Simulation summary

Task: estimate the r²SCAN result for BaScCl5 [C2/c].
Answer: cell volume per atom 24.3 A^3/atom

Q: What does derived from HSE06, and from the study of doping limits (r2SCAN, against HSE06's band edges) give for pyrite-type P2Pt?
A: The width of the Fermi-level window between the doping limits is 3.55 eV.

Q: What does r²SCAN give for the (10-11) surface of NiAs-type ScTe [P63/mmc]?
A: The γ_surf is 0.79 J m-2.

Q: What does r²SCAN give for TiTa8 [I4/mmm] (remark: the magnetic order is undecided)?
A: The largest atomic magnetic moment is 0.55 μB, the magnetic polarization J is 0.00 T, the magnitude of the spin polarisation P at the Fermi energy is 0.00 % and the energy advantage of parallel spin alignment over the best alternative arrangement is -7 meV per magnetic atom.